crystal, symmetry, case, functional, result
B4PAsSb2, "R3m, #160", "neutral antimony monovacancy (site 2 of 2), 32-atom simulation cell", mBJ, calculated maximum gap around the Fermi energy 0.272 eV; calculated occupied-unoccupied gap 0.272 eV
CsClF6, "R-3m, #166", -, HSEsol, calculated Eg (direct) 4.464 eV